Computed values

| compound | space group | theory | result |
|---|---|---|---|
| rhombohedral AcV₃(BO₃)₄ | R3, #146 | r2SCAN+U | shortest B–O bond length 1.35 Å; shortest V–O bond length 1.92 Å; shortest Ac–O bond length 2.49 Å |
| orthorhombic Li₂CaRuF₈ | Cmmm, #65 | r²SCAN | shortest Ru–F bond length 1.87 Å; shortest Li–F bond length 1.89 Å; shortest Ca–F bond length 2.18 Å |
| orthorhombic ordered K₀.₆Na₀.₄I | Immm, #71 | r2SCAN+rVV10 | shortest Na–I bond length 3.19 Å; shortest K–I bond length 3.42 Å |
| CoPd2Cu | R-3m | r²SCAN | shortest Co–Pd bond length 2.62 Å; shortest Pd–Cu bond length 2.64 Å |
| V2Pd3Pt4 | C2/m | r²SCAN | shortest Pd–Pt bond length 2.70 Å; shortest V–Pd bond length 2.71 Å; shortest Pt–Pt distance 2.72 Å |
| tetragonal Rb₂TlTaO₄ | I4̄, #82 | r²SCAN | shortest Ta–O bond length 1.86 Å; shortest Tl–O bond length 2.65 Å; shortest Rb–O bond length 2.75 Å |
| pentaerythritol (C₅H₁₂O₄) | - | r2SCAN+rVV10 | shortest H–O bond length 0.98 Å; shortest C–H bond length 1.09 Å; shortest C–C distance 1.53 Å |
| monoclinic Li₃Zn₂SbO₆ | C2/m, #12 | r²SCAN | shortest Sb–O bond length 1.99 Å; shortest Zn–O bond length 2.11 Å; shortest Li–O bond length 2.13 Å |
| La2CoGeO6 | P21/c | r2SCAN+U | shortest Ge–O bond length 1.90 Å; shortest Co–O bond length 2.09 Å; shortest La–O bond length 2.41 Å |
| orthorhombic CaYAg₄ | Cmmm, #65 | r²SCAN | shortest Ag–Ag distance 2.99 Å; shortest Ca–Ag bond length 3.05 Å; shortest Y–Ag bond length 3.05 Å |
| SrLaMnFeO6 | Cm | r2SCAN+U | shortest Mn–O bond length 1.90 Å; shortest Fe–O bond length 1.98 Å; shortest La–O bond length 2.46 Å; shortest Sr–O bond length 2.51 Å |
| orthorhombic BaSr₆Mg | Amm2, #38 | r²SCAN | shortest Sr–Mg bond length 3.68 Å; shortest Sr–Sr distance 4.01 Å; shortest Ba–Mg bond length 4.05 Å |